DFT results

rev-vdW-DF2 predicts that the band of the Si-O stretch of OH bonded to Si (the lower in wavenumber of 2 such; 2 modes per cell) at the reacting site after the step O-SiMe3* + Sn(NMe2)4 → O-Sn(NMe2)3* + SiMe3(NMe2) (earlier: SiMe3(NMe2) binds at O-H and loses NMe2 as HNMe2) on α-cristobalite SiO2(101) surface with 4.9 single silanol groups per nm² (simulation cell of 1.6 nm²) (remark: not checked against measurements; the product may have lower forms) has an infrared intensity per cell for polarization perpendicular to the surface of 27 km/mol.